Computed values

tetragonal GaBIn2P4 (space group P-4m2, #115) (2 + 2 superlattice) was studied in HSE06@PBE, where its calculated E_gap equals 1.12 eV. Within DFT (LDA), cubic CoMoTa2 (space group Fm-3m, #225) is found to have a calculated E_gap of 0.00 eV. Within DFT-PBE, monoclinic PdPtSiGe (space group Pc, #7) (2 + 2 superlattice) is found to have a calculated E_gap of 0.00 eV. 2H-tungsten diselenide was studied in DFT (LDA), where its calculated E_gap equals 0.81 eV. In experiments on it, the band gap is 1.2 eV (n-type). Within DFT (LDA), a sheet of NiBr2 is found to have a calculated E_gap of 0.39 eV. Within r2SCAN+rVV10, monoclinic Pd2SiGe (space group P2_1/c, #14) (2 + 2 superlattice) is found to have a calculated E_gap of 0.00 eV. A sheet of MoS2 (two layers, turned 180°, S over S) was studied in HSE03, where its calculated E_gap equals 1.98 eV. Within HSE06@PBE, a free-standing 2D crystal of cadmium chloride is found to have a calculated E_gap of 5.31 eV. Within DFT-PBEsol, tetragonal GaInP2 (space group P-4m2, #115) is found to have a calculated E_gap of 0.96 eV. As measured, GaInP2 (phase not stated) has a band gap of 1.8 eV. hexagonal HgPtMgSi (space group P6_3mc, #186) was studied in DFT-PBE, where its calculated E_gap equals 0.00 eV. orthorhombic SnZrSrBaO6 (space group Pmmm, #47) (1 + 1 superlattice) was studied in DFT (LDA), where its calculated E_gap equals 3.05 eV. Within DFT-PBEsol, orthorhombic W2NbTaC2N2 (space group Pmm2, #25) (1 + 1 superlattice) is found to have a calculated E_gap of 0.00 eV. Within DFT-r2SCAN, monoclinic NbTaZr2N4 (space group P2_1/m, #11) (2 + 2 superlattice) is found to have a calculated E_gap of 0.00 eV. Within HSE06@PBE, a free-standing 2D crystal of molybdenum diselenide (two layers, parallel, Se over Se) is found to have a calculated E_gap of 1.91 eV. Within HSE06@PBE, AlGaPAs (space group R3m) (1 + 1 superlattice) is found to have a calculated E_gap of 2.05 eV. tetragonal SnTiO4 (space group I-4m2, #119) (1 + 1 superlattice) was studied in DFT-HSE06, where its calculated E_gap equals 3.91 eV. Within WC, marcasite-type FeSe2 (space group Pnnm) is found to have a calculated E_gap of 0.36 eV. When it is measured, the band gap is 0.9 eV. Within HSE06@PBE, a sheet of CdInAlS4 (two layers, parallel, S over S) is found to have a calculated E_gap of 1.88 eV. CuIr (space group P4/mmm) (1 + 1 superlattice) was studied in BLYP, where its calculated E_gap equals 0.00 eV. A free-standing 2D crystal of Al2GeI2 (two layers, turned 180°, I over Al) was studied in PBE+D3(BJ), where its calculated E_gap equals 0.00 eV. rhombohedral NbTaLiKO6 (space group R3, #146) (1 + 1 superlattice) was studied in HSE06@PBE, where its calculated E_gap equals 4.56 eV. K2PtS2 (space group Immm) was studied in GW (G₀W₀@PBEsol), where its calculated E_gap equals 2.65 eV. Within DFT (LDA), tetragonal Sn2LaNaO6 (space group P4/mmm, #123) is found to have a calculated E_gap of 1.28 eV. A free-standing 2D crystal of zirconium disulfide (two layers, parallel, S over a deeper S) was studied in HSEsol, where its calculated E_gap equals 1.74 eV. trigonal ZnMgHg2S4 (space group P3m1, #156) (2 + 2 superlattice) was studied in HSE06@PBE, where its calculated E_gap equals 1.55 eV. orthorhombic InTlK2O2Se2 (space group Pmm2, #25) (2 + 2 superlattice) was studied in LAK, where its calculated E_gap equals 0.00 eV. trigonal MoWSe2Te2 (space group P3m1, #156) was studied in HSE06@PBE, where its calculated E_gap equals 1.10 eV. Within r2SCAN+rVV10, Sn2Ge2Se2TeS (space group Pm) (2 + 2 superlattice) is found to have a calculated E_gap of 0.64 eV. A free-standing 2D crystal of BiSbSe3 (two layers, turned 180°, Se over a deeper Se) was studied in rev-vdW-DF2, where its calculated E_gap equals 0.41 eV. Within DFT-PBEsol, hexagonal CrWN2 (space group P6_3/mmc, #194) is found to have a calculated E_gap of 0.00 eV. Within rev-vdW-DF2, a free-standing 2D crystal of GeBiSbTe4 (two layers, turned 180°, Te over a deeper Te) (remark: doubtful: the gap is so narrow that the bands may be crossed or inverted) is found to have a calculated E_gap of 0.03 eV. VNbAsP (space group Imm2) was studied in DFT-PBEsol, where its calculated E_gap equals 0.00 eV.